First-principles data

DFT-PBEsol predicts that Mg7FeO8 (space group P4/mmm) has a density of states within about 0.4 eV of the Fermi level of 0.184 states/eV per atom, a spin polarisation near the Fermi level of -87.13 % and a largest spin moment on one atom of 3.493 μB.
DFT-PBEsol predicts that the Hf-Zr-Ag compound HfZr₂Ag (space group P4/mmm) ((110)-plane biaxial strain: -2%) has a density of states within about 0.2 eV of the Fermi level of 0.776 states/eV per atom, a mean Fermi velocity of 3.035 10⁵ m/s, an energy relative to the unstrained cell of 7.778 meV/atom and a mean in-plane stress, positive in tension of -3.039 GPa.
DFT-HSE06 gives the Cs-Rb-K-Bi compound Cs₄RbKBi₂ (space group P-6m2) a volume of 55.0 Å³ per atom.
optPBE-vdW predicts that VPt₄Se₈Te₂ (space group P3m1) has a density of states within about 0.4 eV of the Fermi level of 0.383 states/eV per atom, a spin polarisation near the Fermi level of 39.00 % and a largest spin moment on one atom of 1.530 μB.
DFT-PBEsol predicts that Ga₃B₂SbN₃As₃ (space group P31m) has a density of states within about 0.4 eV of the Fermi level of 0.206 states/eV per atom.
DFT-HSE06 predicts that NbPSe (space group P4/nmm) has a theoretical band gap of 0.00 eV.
r²SCAN+rVV10 predicts that PbSnS2 (space group Amm2) has a mean electron effective mass of 0.22 electron masses.
DFT-r2SCAN gives TiVN2 (space group R-3m) (-2.25% biaxial strain in the (0001) plane) a volume of 8.8 Å³ per atom.
HSE06+D3(BJ) gives the zirconium tin sulfide ZrSnS₄ (space group C2/m) a theoretical band gap of 0.86 eV.
DFT-r2SCAN predicts that the Nb-Fe-Au compound Nb₅Fe₄Au (space group P4/mmm) has a density of states within about 0.2 eV of the Fermi level of 0.862 states/eV per atom, a spin polarisation near the Fermi level of 32.52 % and a largest spin moment on one atom of 1.923 μB.
SCAN gives the Pt-Al compound Pt₅Al₆ (space group Immm) (remark: doubtful: the average over energy may be far from the value at the Fermi level itself, and can even change the other way) a density of states within about 0.4 eV of the Fermi level of 0.293 states/eV per atom.
DFT-PBEsol gives the Re-Fe-Pd-Ni compound Re₃FePdNi₃ (space group P4mm) a density of states within about 0.2 eV of the Fermi level of 1.015 states/eV per atom, a spin polarisation near the Fermi level of -7.88 % and a largest spin moment on one atom of 2.754 μB.